formula & space group & system & functional & remark & result \\
\hline
CaPd2P2 & I4/mmm & r2SCAN structure & LAK + Boltzmann transport with a constant mean free path & the same calculation in r2SCAN missed its lab check; the mean Hall coefficient's sign depends on the scattering that is assumed & ordinary weak-field Hall coefficient at 295 K (negative if electron-like) (field along a) 0.033 ×10⁻¹⁰ m³/C; ordinary weak-field Hall coefficient at 295 K (negative if electron-like) (field along c) 0.486 ×10⁻¹⁰ m³/C; ordinary weak-field Hall coefficient at 295 K (negative if electron-like) (averaged over directions) 0.184 ×10⁻¹⁰ m³/C \\
(10$\bar{1}$0)-oriented wurtzite ZnO with 4.5 HCl/nm² adsorbed on a previously adsorbate-free surface & - & 1.34 nm^2 surface supercell & rev-vdW-DF2//r2SCAN+rVV10 & - & shift of the vacuum level from the unmodified surface (against the potential deep in the slab) 1.04 eV \\
amorphous SiO$_2$ with 4.1 Si-CH$_3$ groups/nm² & - & reaction C-H* + RuO4 → C-(RuO4·H)*, simulation cell cross-section 1.45 nm² & optB88-vdW//r2SCAN+rVV10 & not checked against measurements; may include the release of crowding strain; one patch of a glass that a learned potential made; the slab may have a lower form & reaction energy (from the separated reactants to the adsorbed products, with the surface annealed) -0.96 eV \\
the gas-phase reaction BHBr2 → BHBr + Br & - & - & ωB97M-V//PBE0-D3(BJ) & not checked against measurements & reaction enthalpy at 298 K 427.5 kJ/mol \\